DFT results

When the reaction TiCp2* → Ti(Cp)* + (Cp)* on Si/Ti-terminated Ti5Si3(0001) is calculated with harmonic transition-state theory on r²SCAN+rVV10//rev-vdW-DF2 (remark: the same calculation in rev-vdW-DF2 missed its lab check on barriers; run without spin, with rev-vdW-DF2's change with spin added; the program warned about an electronic state), the log10 of the rate constant of the forward reaction in s⁻¹ at 200 °C is 4.7, the log10 of the rate constant of the forward reaction in s⁻¹ at 300 °C is 6.2, the log10 of the rate constant of the forward reaction in s⁻¹ at 400 °C is 7.3 and the common logarithm of the rate constant of the back reaction in s⁻¹ per site, at 300 °C and unit coverages is 5.5. When the reaction CH3OH* → CH3* + OH* on Ir(111) precovered with 3.9 CO per nm² (1.03 nm² cell) is calculated with harmonic transition-state theory on optB88-vdW//rev-vdW-DF2 (remark: the same calculation in rev-vdW-DF2 missed its lab check on clean surfaces' barriers), the log10 of the rate constant of the forward reaction in s⁻¹ at 200 °C is -6.8, the log10 of the rate constant of the forward reaction in s⁻¹ at 300 °C is -3.3, the log10 of the rate constant of the forward reaction in s⁻¹ at 400 °C is -0.8, the common logarithm of the rate constant of the back reaction in s⁻¹ per site, at 300 °C and unit coverages is -2.6 and the log10 of the reactive sticking probability at 300 °C, assuming no blocking by the layer is -14.9. We ran harmonic transition-state theory on optB88-vdW//rev-vdW-DF2 on the reaction Ru(CH2CHCHCH2)(PhEt)* → Ru(cyclo[C(CH2CH2)CHCHCHCHCH])(CH2CHCHCH2)* + H* on Ru(10-15) precovered with 5.9 NH per nm² (1.69 nm² cell, PhEt: ethylbenzene) (remark: the same calculation in rev-vdW-DF2 missed its lab check on clean surfaces' barriers; the layer rearranges into a higher form than its reference, and a lower one may exist; the barrier may be far too high, as the path may not begin at the reactant's lowest pose; the search may have missed a lower arrangement of the layer; may be too fast, as any rise to the separated fragments isn't counted) and found that its log10 of the rate constant of the forward reaction in s⁻¹ at 200 °C is 1.8, its log10 of the rate constant of the forward reaction in s⁻¹ at 300 °C is 3.6 and its log10 of the rate constant of the forward reaction in s⁻¹ at 400 °C is 4.9. We ran harmonic transition-state theory on RPBE//rev-vdW-DF2 on the reaction Co(tmeda)Cl2* → CoCl2* + tmeda* on Co/Si-terminated CoSi2(110) (tmeda: tetramethylethylenediamine) (remark: the path may rise further; only an estimate, as no saddle converged) and found that its log10 of the rate constant of the forward reaction in s⁻¹ at 200 °C is 10.7, its log10 of the rate constant of the forward reaction in s⁻¹ at 300 °C is 11.3, its log10 of the rate constant of the forward reaction in s⁻¹ at 400 °C is 11.7, its common logarithm of the rate constant of the back reaction in s⁻¹ per site, at 300 °C and unit coverages is 5.7 and its log10 of the probability of reaction per surface impingement from the gas at 300 °C is -8.9. When the reaction RuF5* + Si* → RuF4* + SiF* on Ru/Si-terminated CsCl-type RuSi(110) precovered with 14.4 Si per nm² (surface cell area 0.97 nm²) is calculated with harmonic transition-state theory on rev-vdW-DF2 (remark: this method missed its lab check on clean surfaces' barriers; an adsorbed state may be short-lived; it may split as it lands; the surface itself rearranges; the barrier may be far too high, as the path may not begin at the reactant's lowest pose; the path may rise further; only an estimate, as no saddle converged; may be too fast, as any rise to the separated fragments isn't counted), the common logarithm of the rate constant of the forward reaction in s⁻¹ per site, at 200 °C and unit coverages is -1.6, the common logarithm of the rate constant of the forward reaction in s⁻¹ per site, at 300 °C and unit coverages is 1.0 and the common logarithm of the rate constant of the forward reaction in s⁻¹ per site, at 400 °C and unit coverages is 2.9. When the reaction MoO2(acac)2* → MoO2(CH3C(O)CC(CH3)O)(acac)* + H* on Mo(110) precovered with 9.1 NH per nm² (1.75 nm² cell, acac: acetylacetonate) is calculated with harmonic transition-state theory on RPBE//rev-vdW-DF2 (remark: the layer rearranges into a higher form than its reference, and a lower one may exist; the layer has a lower arrangement that the search missed; may be too fast, as any rise to the separated fragments isn't counted), the log10 of the rate constant of the forward reaction in s⁻¹ at 200 °C is 4.9, the log10 of the rate constant of the forward reaction in s⁻¹ at 300 °C is 6.3 and the log10 of the rate constant of the forward reaction in s⁻¹ at 400 °C is 7.3. We ran harmonic transition-state theory on RPBE//rev-vdW-DF2 on bond scission in Ni(PF<sub>3</sub>)<sub>2</sub>* to give Ni(PF<sub>3</sub>)* and PF<sub>3</sub>* on NiSi(010) with a mixed Ni–Si termination (axis convention b < a < c) and found that its log10 of the rate constant of the forward reaction in s⁻¹ at 200 °C is 7.9, its log10 of the rate constant of the forward reaction in s⁻¹ at 300 °C is 8.7, its log10 of the rate constant of the forward reaction in s⁻¹ at 400 °C is 9.3 and its common logarithm of the rate constant of the back reaction in s⁻¹ per site, at 300 °C and unit coverages is 2.7. When the reaction SiClOCH3* → SiOCH3* + Cl* on Si-terminated ZrSi2(021) (axes c < a < b) is calculated with harmonic transition-state theory on r²SCAN+rVV10//rev-vdW-DF2 (remark: the same calculation in rev-vdW-DF2 missed its lab check on barriers), the log10 of the rate constant of the forward reaction in s⁻¹ at 200 °C is 6.3, the log10 of the rate constant of the forward reaction in s⁻¹ at 300 °C is 7.4, the log10 of the rate constant of the forward reaction in s⁻¹ at 400 °C is 8.2 and the common logarithm of the rate constant of the back reaction in s⁻¹ per site, at 300 °C and unit coverages is 1.0. When the reaction Rh(EtCp)(chd)* → Rh(cyclo[C(CHCH3)CHCHCHCH])(chd)* + H* on Rh(211) precovered with 7.9 O per nm² (1.78 nm² cell, chd: 1,3-cyclohexadiene) is calculated with harmonic transition-state theory on optB88-vdW//rev-vdW-DF2 (remark: the same calculation in rev-vdW-DF2 missed its lab check on clean surfaces' barriers; the layer rearranges into a higher form than its reference, and a lower one may exist; an adsorbate's ring lies on the surface, and has nearly left its metal; may be too fast, as any rise to the separated fragments isn't counted), the log10 of the rate constant of the forward reaction in s⁻¹ at 200 °C is 5.0, the log10 of the rate constant of the forward reaction in s⁻¹ at 300 °C is 6.4 and the log10 of the rate constant of the forward reaction in s⁻¹ at 400 °C is 7.4. When Al(CH<sub>3</sub>)<sub>2</sub>Cl* scission to Al(CH<sub>3</sub>)<sub>2</sub>* + Cl* on Al-terminated RuAl (100) precovered by 2.5 C5H4Et (EtCp) nm⁻² (surface cell area 1.61 nm²) is calculated with harmonic transition-state theory on RPBE//rev-vdW-DF2 (remark: the saddle has no imaginary mode on a rigid slab; the layer rearranges into a higher form than its reference, and a lower one may exist; the search may have missed a lower arrangement of the layer; may be too fast, as any rise to the separated fragments isn't counted; the reactant is unbound in this method, so this means little), the log10 of the rate constant of the forward reaction in s⁻¹ at 200 °C is 13.0, the log10 of the rate constant of the forward reaction in s⁻¹ at 300 °C is 13.1 and the log10 of the rate constant of the forward reaction in s⁻¹ at 400 °C is 13.1. We ran harmonic transition-state theory on optB88-vdW//rev-vdW-DF2 on the reaction Ta(NH2)Cp2* → Ta(NH2)(Cp)* + (Cp)* on N-terminated ε-TaN(10-11) (remark: the same calculation in rev-vdW-DF2 missed its lab check on barriers) and found that its log10 of the rate constant of the forward reaction in s⁻¹ at 200 °C is 11.0, its log10 of the rate constant of the forward reaction in s⁻¹ at 300 °C is 11.4, its log10 of the rate constant of the forward reaction in s⁻¹ at 400 °C is 11.7 and its common logarithm of the rate constant of the back reaction in s⁻¹ per site, at 300 °C and unit coverages is 3.2. We ran harmonic transition-state theory on rev-vdW-DF2 on the reaction Ni(CO)3* → Ni(CO)2* + CO* on Ni(111) (remark: this method missed its lab check on barriers; no saddle was found on the path) and found that its log10 of the rate constant of the forward reaction in s⁻¹ at 200 °C is 13.0, its log10 of the rate constant of the forward reaction in s⁻¹ at 300 °C is 13.1 and its log10 of the rate constant of the forward reaction in s⁻¹ at 400 °C is 13.1. We ran harmonic transition-state theory on r²SCAN+rVV10//rev-vdW-DF2 on the reaction Sc(Me-amd)Cp2* → Sc(cyclo[CCHCHCHCH])(Me-amd)(Cp)* + H* on Al/Sc-terminated Al3Sc(111) precovered with 3.4 C2H5 per nm² (2.03 nm² cell, Me-amd: N,N'-dimethylacetamidinate) (remark: the same calculation in rev-vdW-DF2 missed its lab check on clean surfaces' barriers; may be too fast, as any rise to the separated fragments isn't counted) and found that its log10 of the rate constant of the forward reaction in s⁻¹ at 200 °C is 0.3, its log10 of the rate constant of the forward reaction in s⁻¹ at 300 °C is 2.7, its log10 of the rate constant of the forward reaction in s⁻¹ at 400 °C is 4.4 and its log10 of the reactive sticking probability at 300 °C, assuming no blocking by the layer is -9.7. When the reaction Cu(hfac)(cod)* → Cu(hfac)* + cod* on Al-terminated θ-CuAl2(001) precovered with 1.6 CH3CH(CH2)CH3 per nm² (1.83 nm² cell, cod: 1,5-cyclooctadiene, hfac: hexafluoroacetylacetonate) is calculated with harmonic transition-state theory on optB88-vdW//rev-vdW-DF2 (remark: the same calculation in rev-vdW-DF2 missed its lab check on clean surfaces' barriers; the surface itself rearranges; an adsorbed state may be short-lived; it may split as it lands; the layer has a lower arrangement that the search missed; the saddle has no imaginary mode on a rigid slab; the layer rearranges into a lower form than its reference; may be too fast, as any rise to the separated fragments isn't counted; further bonds break past the saddle), the log10 of the rate constant of the forward reaction in s⁻¹ at 200 °C is 2.2, the log10 of the rate constant of the forward reaction in s⁻¹ at 300 °C is 4.2 and the log10 of the rate constant of the forward reaction in s⁻¹ at 400 °C is 5.6. We ran harmonic transition-state theory on optB88-vdW//rev-vdW-DF2 on the reaction C<sub>2</sub>H<sub>2</sub>* → CHC* + H* on Al-terminated D023-ZrAl<sub>3</sub>(110) (remark: the same calculation in rev-vdW-DF2 missed its lab check on barriers) and found that its log10 of the rate constant of the forward reaction in s⁻¹ at 200 °C is -1.8, its log10 of the rate constant of the forward reaction in s⁻¹ at 300 °C is 0.9, its log10 of the rate constant of the forward reaction in s⁻¹ at 400 °C is 2.9, its common logarithm of the rate constant of the back reaction in s⁻¹ per site, at 300 °C and unit coverages is 6.3 and its log10 of the probability of reaction per surface impingement from the gas at 300 °C is 0.0. When the reaction Ni(CH2CHCH2)(Cp)* → Ni(CH2CHCH2)* + (Cp)* on Ni-terminated δ-Ni2Si(100) (axes b < a < c) precovered with 7.6 H per nm² (surface cell area 1.05 nm²) is calculated with harmonic transition-state theory on RPBE//rev-vdW-DF2 (remark: the layer rearranges into a higher form than its reference, and a lower one may exist; an adsorbate's ring lies on the surface, and has nearly left its metal; may be too fast, as any rise to the separated fragments isn't counted; the reactant is unbound in this method, so this means little), the log10 of the rate constant of the forward reaction in s⁻¹ at 200 °C is 12.6, the log10 of the rate constant of the forward reaction in s⁻¹ at 300 °C is 12.8 and the log10 of the rate constant of the forward reaction in s⁻¹ at 400 °C is 12.8. We ran harmonic transition-state theory on r²SCAN+rVV10//rev-vdW-DF2 on the reaction HfCp(NH)Cl2* → Hf(HCl)CpNCl* on Hf/N-terminated HfN(100) (remark: the same calculation in rev-vdW-DF2 missed its lab check on barriers; no saddle, and the path may rise further) and found that its log10 of the rate constant of the forward reaction in s⁻¹ at 200 °C is -20.2, its log10 of the rate constant of the forward reaction in s⁻¹ at 300 °C is -14.1, its log10 of the rate constant of the forward reaction in s⁻¹ at 400 °C is -9.8 and its log10 of the reverse rate constant in s⁻¹ at 300 °C is 8.4. When the decomposition of AlI<sub>3</sub>* to AlI<sub>2</sub>* + I* over Al/Ir-terminated IrAl(110) in the presence of preadsorbed atomic fluorine (9.8 atoms/nm²) (surface cell area 1.02 nm²) is calculated with harmonic transition-state theory on RPBE//rev-vdW-DF2 (remark: the surface itself rearranges; the layer rearranges into a higher form than its reference, and a lower one may exist; an adsorbate has partly split; it may split as it lands; a ligand has nearly left the adsorbed molecule; the layer has a lower arrangement that the search missed; the barrier may be too high, as the path starts above the reactants' lowest state; the saddle has no imaginary mode on a rigid slab; the search may have missed a lower arrangement of the layer; may include a further rebuilding of the surface; may be too fast, as any rise to the separated fragments isn't counted), the log10 of the rate constant of the forward reaction in s⁻¹ at 200 °C is 9.2, the log10 of the rate constant of the forward reaction in s⁻¹ at 300 °C is 9.7 and the log10 of the rate constant of the forward reaction in s⁻¹ at 400 °C is 10.0. When the reaction of adsorbed Ir(CH<sub>2</sub>CHCH<sub>2</sub>)(CO)<sub>3</sub> with adsorbed H to give adsorbed Ir(CO)<sub>3</sub> and CH<sub>3</sub>CHCH<sub>2</sub> on silicon-terminated IrSi(011) (lattice constants b < a < c) is calculated with harmonic transition-state theory on RPBE//rev-vdW-DF2 (remark: a lower path, on which other bonds change too, may exist; a much lower path may exist), the common logarithm of the rate constant of the forward reaction in s⁻¹ per site, at 200 °C and unit coverages is 5.5, the common logarithm of the rate constant of the forward reaction in s⁻¹ per site, at 300 °C and unit coverages is 7.2, the common logarithm of the rate constant of the forward reaction in s⁻¹ per site, at 400 °C and unit coverages is 8.4 and the common logarithm of the rate constant of the back reaction in s⁻¹ per site, at 300 °C and unit coverages is -1.0. When the reaction Ti(CH3)2Cp2* → Ti(cyclo[CCHCHCHCH])(CH3)2(Cp)* + H* on Si-terminated C54-TiSi2(111) precovered with 2.8 (Cp) per nm² (surface cell area 1.82 nm²) is calculated with harmonic transition-state theory on r²SCAN+rVV10//rev-vdW-DF2 (remark: the same calculation in rev-vdW-DF2 missed its lab check on clean surfaces' barriers; the surface itself rearranges; may be too fast, as any rise to the separated fragments isn't counted), the log10 of the rate constant of the forward reaction in s⁻¹ at 200 °C is -5.8, the log10 of the rate constant of the forward reaction in s⁻¹ at 300 °C is -2.9, the log10 of the rate constant of the forward reaction in s⁻¹ at 400 °C is -0.9 and the log10 of the reactive sticking probability at 300 °C, assuming no blocking by the layer is -13.2. When the transfer of one hydrogen atom from adsorbed Mo(NH<sub>2</sub>)(CO)<sub>4</sub> to the Mo/N-terminated β-Mo<sub>2</sub>N(001) surface to leave adsorbed Mo(NH)(CO)<sub>4</sub> is calculated with harmonic transition-state theory on r²SCAN+rVV10//rev-vdW-DF2 (remark: the same calculation in rev-vdW-DF2 missed its lab check on barriers; a ligand is bound by another atom than usual; the barrier may be far too high, as the path may not begin at the reactant's lowest pose), the log10 of the rate constant of the forward reaction in s⁻¹ at 200 °C is -2.7, the log10 of the rate constant of the forward reaction in s⁻¹ at 300 °C is 0.1 and the log10 of the rate constant of the forward reaction in s⁻¹ at 400 °C is 2.2. We ran harmonic transition-state theory on RPBE//rev-vdW-DF2 on *CH<sub>3</sub>CH(CH<sub>3</sub>)CH<sub>3</sub> → *CH<sub>3</sub>CH(CH<sub>2</sub>)CH<sub>3</sub> + *H on Ni<sub>2</sub>Al<sub>3</sub>(10-11) (Al-terminated) (remark: the reactant is unbound in this method, so this means little) and found that its log10 of the rate constant of the forward reaction in s⁻¹ at 200 °C is -0.1, its log10 of the rate constant of the forward reaction in s⁻¹ at 300 °C is 2.0 and its log10 of the rate constant of the forward reaction in s⁻¹ at 400 °C is 3.5. We ran harmonic transition-state theory on r²SCAN+rVV10//rev-vdW-DF2 on the reaction Ta(CH3)3Cl* → Ta(CH3)2Cl* + CH3* on Al-terminated Al3Ta(110) precovered with 2.9 C2H5 per nm² (1.4 nm² cell) (remark: the same calculation in rev-vdW-DF2 missed its lab check on clean surfaces' barriers; the saddle has no imaginary mode on a rigid slab) and found that its log10 of the rate constant of the forward reaction in s⁻¹ at 200 °C is 2.8, its log10 of the rate constant of the forward reaction in s⁻¹ at 300 °C is 4.7, its log10 of the rate constant of the forward reaction in s⁻¹ at 400 °C is 6.1 and its common logarithm of the rate constant of the back reaction in s⁻¹ per site, at 300 °C and unit coverages is 4.1. When the reaction Al(CH3CH(CH2)CH3)(acac)* → Al(acac)* + CH3CH(CH2)CH3* on Al/Cu-terminated η2-CuAl(001) (axes b < c < a) (acac: acetylacetonate) is calculated with harmonic transition-state theory on optB88-vdW//rev-vdW-DF2 (remark: the same calculation in rev-vdW-DF2 missed its lab check on barriers; the barrier may be too low, as DFT didn't follow the whole path; a much lower path may exist), the log10 of the rate constant of the forward reaction in s⁻¹ at 200 °C is -5.6, the log10 of the rate constant of the forward reaction in s⁻¹ at 300 °C is -2.1, the log10 of the rate constant of the forward reaction in s⁻¹ at 400 °C is 0.3 and the common logarithm of the rate constant of the back reaction in s⁻¹ per site, at 300 °C and unit coverages is 1.8.